HfIr3/Ge (110) metal-semiconductor junction by DFT-r2SCAN -> interfacial energy γ 0.12 J m⁻²
Y5Si3/AlP (001) metal-semiconductor junction by DFT-r2SCAN -> interfacial energy γ -0.12 J m⁻²
Hf on c-BN(001) by DFT-r2SCAN -> interfacial energy γ 1.26 J m⁻²
Ta3Sb on AlGaN2(0001) by DFT-r2SCAN -> interfacial energy γ 0.44 J m⁻²
Ta3B4/ZnO (10-10) metal-semiconductor junction by DFT-r2SCAN -> interfacial energy γ 1.99 J m⁻²
ScPd/InAlAs2 (001) metal-semiconductor junction by DFT-r2SCAN -> interfacial energy γ 0.03 J m⁻²
Au2Ga/ZnO (0001) metal-semiconductor junction by DFT-r2SCAN -> interfacial energy γ 0.51 J m⁻²
PtSi/Si (001) metal-semiconductor junction, with interfacial F by DFT-r2SCAN -> interfacial energy γ 0.01 J m⁻²
Ti3Sb/4H-SiC (000-1) metal-semiconductor junction by DFT-r2SCAN -> interfacial energy γ 0.93 J m⁻²
CaSi/Si (001) metal-semiconductor junction by DFT-r2SCAN -> interfacial energy γ 0.58 J m⁻²
Ti5Si3/CdS (0001) metal-semiconductor junction by DFT-r2SCAN -> interfacial energy γ -0.37 J m⁻²
MoNi4 on GaAs(001) by DFT-r2SCAN -> interfacial energy γ 0.84 J m⁻²